Calculated properties

Calculations on Li₃CuAl₂O₄F₂ in P6₃/mmc, hexagonal with DFT (r2SCAN) yield a net spin moment of 0.00 μB per atom.

With hybrid DFT (HSE06), we obtain for Hf2N2Te in P63/mmc a net spin moment of 0.00 μB per atom.

Calculations on TaW₁₇MoS₃₅ in Cm, monoclinic with optB86b-vdW (remark: the magnetic order is undecided) yield a net spin moment of 0.02 μB per atom.

Calculations on nickel monosilicide (NiSi) in Pmmn, orthorhombic with DFT (r2SCAN) yield a net spin moment of 0.00 μB per atom.